DFT results

bare C54-TiSi2(001), surface Ti atom (bonded to H and 8 Si; level with the adsorbate-free surface's top heavy atom) beside adsorbed atomic H, coverage 0.64 per nm² by RPBE ΔSCF on r2SCAN+rVV10 geometries (remark: its lab check passed, but had no case like this; the thin slab distorts; the surface is metastable, as it has a lower form) → Ti 2p3/2 core-level shift with respect to the substrate line 0.47 eV
bare, unpassivated (100) TiN, surface Ti atom (bonded to 5 N, and to O of the adsorbate; 0.1 Å above the adsorbate-free surface's top heavy atom) beside intact adsorbed benzaldehyde, coverage 0.86 × 10¹⁴ cm⁻² by RPBE ΔSCF on r2SCAN+rVV10 geometries (remark: its lab check passed, but had no case like this) → Ti 2p3/2 core-level shift with respect to the substrate line 0.62 eV